Computed values

According to r2SCAN+rVV10, Na$_{2}$Th$_{4}$P$_{5}$ (P$\bar{3}$m1) has a ρ$_{calc}$ of 6.93 g/cm3, an energy above the lowest-energy combination of other phases of 20 meV per atom, a cohesive energy per atom of 5.52 eV/atom and a density of states at the Fermi energy of 0.39 per eV per atom.
According to r²SCAN, YScPd$_{2}$ (Fm$\bar{3}$m) has a ρ$_{calc}$ of 7.31 g/cm3, an energy above the lowest-energy combination of other phases of 46 meV per atom, a cohesive energy per atom of 4.96 eV/atom and a density of states at the Fermi energy of 0.59 per eV per atom.
At the r²SCAN level, Na5(N3)Cl4 (R-3m) shows a ρ$_{calc}$ of 2.09 g/cm3, an energy above the lowest-energy combination of other phases of 8 meV per atom and a cohesive energy per atom of 3.51 eV/atom.
According to r²SCAN, Lu$_{2}$ScB$_{3}$O$_{9}$ (C2/c) has a ρ$_{calc}$ of 6.25 g/cm3 and a cohesive energy per atom of 7.09 eV/atom.
According to r2SCAN+rVV10, ThZrSn (I4/mmm) has a ρ$_{calc}$ of 8.95 g/cm3, an energy above the lowest-energy combination of other phases of 19 meV per atom, a cohesive energy per atom of 5.77 eV/atom and a density of states at the Fermi energy of 1.07 per eV per atom.
According to r2SCAN+rVV10, LiPO$_{3}$ (Ama2) has a ρ$_{calc}$ of 2.08 g/cm3 and a cohesive energy per atom of 5.20 eV/atom. Experiment gives LiPO3 (monoclinic, P2/c) a density of 2.461 g/cm³.
At the r²SCAN level, NbFeSi (Pnma) shows a ρ$_{calc}$ of 7.06 g/cm3, an energy above the lowest-energy combination of other phases of -58 meV per atom, a cohesive energy per atom of 5.82 eV/atom and a density of states at the Fermi energy of 0.59 per eV per atom.
At the r²SCAN level, LuRhCu$_{4}$ (F$\bar{4}$3m) shows a ρ$_{calc}$ of 10.72 g/cm3, an energy above the lowest-energy combination of other phases of 47 meV per atom, a cohesive energy per atom of 4.52 eV/atom and a density of states at the Fermi energy of 0.52 per eV per atom.
According to r2SCAN+rVV10, CuAlSeS (I2$_{1}$2$_{1}$2$_{1}$) has a ρ$_{calc}$ of 4.25 g/cm3, an energy above the lowest-energy combination of other phases of 8 meV per atom and a cohesive energy per atom of 4.26 eV/atom.
According to r²SCAN, Gd$_{2}$Ir$_{6}$B (Fm$\bar{3}$m) has a ρ$_{calc}$ of 17.56 g/cm3, an energy above the lowest-energy combination of other phases of 31 meV per atom, a cohesive energy per atom of 6.97 eV/atom and a density of states at the Fermi energy of 0.41 per eV per atom.
At the r2SCAN+rVV10 level, PdPb3 (Cmce) shows a ρ$_{calc}$ of 11.83 g/cm3, an energy above the lowest-energy combination of other phases of 0 meV per atom, a cohesive energy per atom of 3.61 eV/atom and a density of states at the Fermi energy of 0.43 per eV per atom.
According to r2SCAN+rVV10, SnSiS3 (C2/c) has a ρ$_{calc}$ of 3.46 g/cm3 and a cohesive energy per atom of 4.05 eV/atom.
According to r²SCAN, rock-salt MgSe (Fm-3m) has a ρ$_{calc}$ of 4.18 g/cm3 and a cohesive energy per atom of 3.58 eV/atom. Measurements on MgSe (Fm-3m) find a density of 4.2 g/cm³ (rock salt). Measurements on MgSe (phase not stated) find a cohesive energy of 662 kJ/mol (heats of formation).
At the PBE level, MgPt$_{7}$ (Fm$\bar{3}$m) shows a ρ$_{calc}$ of 18.52 g/cm3, a cohesive energy per atom of 5.36 eV/atom and a density of states at the Fermi energy of 1.25 per eV per atom.
According to r²SCAN, CsGdO$_{2}$ (R3m) has a ρ$_{calc}$ of 6.97 g/cm3, an energy above the lowest-energy combination of other phases of 27 meV per atom and a cohesive energy per atom of 5.38 eV/atom.
According to r²SCAN, Ca$_{2}$P$_{2}$Se$_{6}$ (P2$_{1}$/c) has a ρ$_{calc}$ of 4.04 g/cm3, an energy above the lowest-energy combination of other phases of -83 meV per atom and a cohesive energy per atom of 3.67 eV/atom.
According to r²SCAN, La$_{2}$Rh$_{3}$Ga (R$\bar{3}$m) has a ρ$_{calc}$ of 9.53 g/cm3, an energy above the lowest-energy combination of other phases of -21 meV per atom, a cohesive energy per atom of 5.36 eV/atom and a density of states at the Fermi energy of 0.37 per eV per atom.
At the r2SCAN+rVV10 level, ZnBe$_{3}$Te$_{4}$ (P3m1) shows a ρ$_{calc}$ of 5.25 g/cm3, an energy above the lowest-energy combination of other phases of 28 meV per atom and a cohesive energy per atom of 3.37 eV/atom.
At the r²SCAN level, TlBe$_{2}$F$_{5}$ (P321) shows a ρ$_{calc}$ of 4.61 g/cm3, an energy above the lowest-energy combination of other phases of 3 meV per atom and a cohesive energy per atom of 4.89 eV/atom.
According to r2SCAN+D4, GeTe (Pmn21) has a ρ$_{calc}$ of 5.93 g/cm3 and an energy above the lowest-energy combination of other phases of 26 meV per atom. As measured, GeTe (R3m) has a density of 6.14 g/cm³.
At the r²SCAN level, Li$_{2}$MgO$_{2}$ (P$\bar{3}$m1) shows a ρ$_{calc}$ of 2.77 g/cm3, an energy above the lowest-energy combination of other phases of 31 meV per atom and a cohesive energy per atom of 4.45 eV/atom.
At the r2SCAN+rVV10 level, MgHF (Pmn2$_{1}$) shows a ρ$_{calc}$ of 2.35 g/cm3, an energy above the lowest-energy combination of other phases of 21 meV per atom and a cohesive energy per atom of 3.73 eV/atom.
According to r2SCAN+rVV10, TlLuS$_{2}$ (R3m) has a ρ$_{calc}$ of 7.47 g/cm3, an energy above the lowest-energy combination of other phases of 16 meV per atom and a cohesive energy per atom of 4.95 eV/atom.
According to r²SCAN, KBaCa$_{2}$Sb$_{2}$F (Cmcm) has a ρ$_{calc}$ of 3.97 g/cm3, an energy above the lowest-energy combination of other phases of 9 meV per atom and a cohesive energy per atom of 3.66 eV/atom.
At the r2SCAN+rVV10 level, PdTa$_{2}$S$_{6}$ (C2/m) shows a ρ$_{calc}$ of 6.25 g/cm3, an energy above the lowest-energy combination of other phases of -29 meV per atom, a cohesive energy per atom of 5.38 eV/atom and a density of states at the Fermi energy of 0.07 per eV per atom.
At the PBE level, Ni$_{5}$Al (P2/m) shows a ρ$_{calc}$ of 7.87 g/cm3, an energy above the lowest-energy combination of other phases of 74 meV per atom, a cohesive energy per atom of 4.75 eV/atom and a density of states at the Fermi energy of 1.36 per eV per atom.
According to r²SCAN, MoCoNi$_{2}$ (I4/mmm) has a ρ$_{calc}$ of 9.76 g/cm3, an energy above the lowest-energy combination of other phases of 87 meV per atom, a cohesive energy per atom of 4.87 eV/atom and a density of states at the Fermi energy of 0.85 per eV per atom.
According to PBE, NbRh$_{3}$ (I4/mmm) has a ρ$_{calc}$ of 11.23 g/cm3, a cohesive energy per atom of 6.47 eV/atom and a density of states at the Fermi energy of 1.10 per eV per atom.
According to r²SCAN, LiDySe$_{2}$ (R$\bar{3}$m) has a ρ$_{calc}$ of 5.89 g/cm3 and an energy above the lowest-energy combination of other phases of -52 meV per atom.
According to r²SCAN, Tb2W2C3 (C2/m) has a ρ$_{calc}$ of 11.51 g/cm3, an energy above the lowest-energy combination of other phases of -26 meV per atom and a density of states at the Fermi energy of 0.22 per eV per atom.
According to r²SCAN, PbAs2O6 (P63/mcm) has a ρ$_{calc}$ of 6.58 g/cm3 and a cohesive energy per atom of 4.24 eV/atom. Measurements on PbAs2O6 (P-31m) find a density of 6.42 g/cm³ (288 K, specific gravity 15/15 C, crystalline salt).
At the r2SCAN+rVV10 level, Ti$_{2}$InN MAX phase shows a ρ$_{calc}$ of 6.58 g/cm3, an energy above the lowest-energy combination of other phases of -54 meV per atom, a cohesive energy per atom of 5.58 eV/atom and a density of states at the Fermi energy of 0.53 per eV per atom. Experimentally, it has a density of 6.54 g/cm³ (hexagonal, X-ray density).